Simulation summary

A N vacancy defect next to a Mn dopant on a Ga site in wurtzite GaN in P6_3mc, no. 186 (net spin 4 μB at charge +1 and 5 μB at charge 0, in a metastable form at charge +1) was studied in HISS + one-dimensional multiphonon theory with HSE06 coupling (remark: the carrier changes its orbital on the way; from an extrapolated curve; such values missed their lab check badly, and real capture can be far faster), where its hole-capture cross section of the 0 charge state at 300 K, direct multiphonon process equals 4.8e-17 cm².
Within r²SCAN + one-dimensional multiphonon theory with HSE06 coupling, a C interstitial defect next to a substitutional Al dopant in c-Si (net spin 0 μB at charge +1 and 1 μB at charge 0, in a metastable form at charge 0) (remark: it has rearranged away from the named sites; the same atoms are lower as another defect; from an extrapolated curve; other routes probably dominate; such values missed their lab check badly, and real capture can be far faster) is found to have a σn(T = 300 K) for direct multiphonon capture of an electron at a defect of charge +1 of 3.1e-22 cm².